Calculated properties

* V_O near the Al2SiO5/GaN(0001) interface, 1.1 Å into the amorphous Al2SiO5 from interface 2, the N face, (000-1), of GaN against Al2SiO5: TASK (remark: one site in one model; shallow levels aren't counted; a lower structure may be missing) preferred charge state in the p-type limit (Fermi level at the GaN VBM) 2 e, stable charge state for the Fermi level at the GaN conduction band minimum 0.00 e
* V_N near the Si3N4/GaN(1-100) interface, 4.4 Å into the GaN from interface 2, at a site bonded to 4 Ga: TASK (remark: one site in one model; shallow levels aren't counted) preferred charge state in the p-type limit (Fermi level at the GaN VBM) 1 e, stable charge state for the Fermi level at the GaN conduction band minimum -1 e
* H interstitial near the interface of pseudomorphic Al0.5Ga0.5N with GaN(0001), 6.3 Å into the Al0.5Ga0.5N from interface 1, the Ga face, (0001), of GaN against Al0.5Ga0.5N, bonded to 1 Ga + 1 N at charge +1, bonded to 2 Al + 1 Ga at charge -1: HSE (remark: one site in one model; shallow levels aren't counted; its depth differs with its charge) preferred charge state in the p-type limit (Fermi level at the GaN VBM) 1 e, stable charge state for the Fermi level at the GaN conduction band minimum -1 e
* C on N's site with added H near the interface of SiO2 on the polar faces of GaN, 3.9 Å into the GaN from interface 1, the Ga face, (0001), of GaN against SiO2: HSE (remark: one site in one model; shallow levels aren't counted) preferred charge state in the p-type limit (Fermi level at the GaN VBM) 1 e, stable charge state for the Fermi level at the GaN conduction band minimum 0.00 e
* Fe on Ga's site with added H near the interface of Al2O3 on GaN(0001), 3.4 Å into the GaN from interface 1, the Ga face, (0001), of GaN against Al2O3: HSE (remark: one site in one model; shallow levels aren't counted; the passivant doesn't stay bonded at the defect; its depth differs with its charge) preferred charge state in the p-type limit (Fermi level at the GaN VBM) 1 e, stable charge state for the Fermi level at the GaN conduction band minimum 0.00 e